compound, space group, case, theory, calculated smallest direct gap [eV]
Ge1 Se6 Sn2, "R3̄, No. 148", "ultrathin sheet, 1-layer-thick film", MS2, 1.100